compound	symmetry	system	theory	result
monoclinic gallium(III) oxide	-	(In_Ga–Mg_Ga) defect complex, charge +1, spin 1, on the Ga site with 6 O at a mean 2.00 Å and the Ga site with 6 O at a mean 2.00 Å, about C1 symmetry, nucleus: Ga with 4 O at 1.81 to 1.92 Å, 1.92 Å from the atom with the most spin	r2SCAN on HSE06 geometries	⁶⁹Ga nuclear quadrupole coupling eQV_zz/h 28.7 MHz; ∫(ρ↑ − ρ↓) dV over the atom's Voronoi cell -0.006 electrons
wurtzite gallium(III) nitride	P6₃mc, No. 186	Ir_Ga center, charge +1, spin 1/2, about Cs symmetry, nucleus: Ga with 4 N at 1.94 to 1.98 Å, 3.26 Å from the atom with the most spin, mean of 2 alike	hybrid DFT (HSE06)	⁶⁹Ga nuclear quadrupole coupling eQV_zz/h 11.3 MHz; asymmetry of the EFG tensor 0.42; ∫(ρ↑ − ρ↓) dV over the atom's Voronoi cell 0.005 electrons; s contribution to the site's PAW-sphere spin magnetisation 0.002 electrons; p-projected spin magnetization within the atom's PAW sphere 0.004 electrons; d-projected spin magnetization within the atom's PAW sphere 0.001 electrons